DFT results

YSc2In3N6 (space group C2/m), (100) surface, 13.9 Å film by DFT-r2SCAN → surface energy 1.26 J/m2
tetragonal AlKTe₂ (space group I4/mcm), (101) surface, 10.7 Å film by PBE+D3 → ionization potential 4.75 eV
tetragonal zirconium(IV) nitride (Zr₃N₄) (space group I4₁/amd), carbon on the nitrogen site, 1 in 16 by AM05 (remark: doubtful: it includes the strain energy of another functional's geometry) → substitution energy 4.28 eV
monoclinic GeO₄Si (space group P2₁/c), (001) surface, 9.4 Å film by DFT-PBEsol → ionization potential 7.18 eV
orthorhombic GeRu₂Si (space group Pmn2₁) by DFT-PBEsol → density of states within about 0.2 eV of the Fermi level 0.698 states/eV per atom
BCT-zinc oxide, (100) surface, 5.6 Å film by DFT-PBE (remark: doubtful: it includes the strain energy of another functional's geometry) → surface energy 0.63 J/m2
monoclinic CCa₄I₂Te (space group C2/m), (010) surface, 8.3 Å film by DFT-PBE → electron affinity 2.26 eV
rhombohedral cobalt disilicide (CoSi₂) (space group R-3m), neutral antisite cobalt on the silicon sublattice, under -2.25% of biaxial strain in the (111) plane, 24-atom cell by DFT-PBEsol → mean outward shift of the defect site's first shell of neighbours -0.013 Å, largest shift of a host atom 0.029 Å
HgSnTi₂, (110) slab, about 7 Å thick ({101} on the underlying tetragonal axes), with Zn for the outermost Hg by DFT-PBEsol → density of states within about 0.2 eV of the Fermi level 0.984 states/eV per atom, spin polarisation near the Fermi level -12.00 %, largest spin moment on one atom 0.524 μB
2H-aluminum phosphide, (11-20) surface, 9.7 Å film by DFT-HSE06 → calculated band gap 2.61 eV [expt.: bulk AlP (cubic, F-43m): band gap 2.4 eV (298 K)]
KBBF (BBe₂F₂KO₃) (space group R32), neutral vacancy on the beryllium sublattice, 36-atom cell, from the pure elements by DFT-PBE → formation energy 10.00 eV
trigonal Hg₂SSe (space group P3m1), (11-20) surface, 8.5 Å film by DFT-PBEsol → calculated smallest direct gap 0.857 eV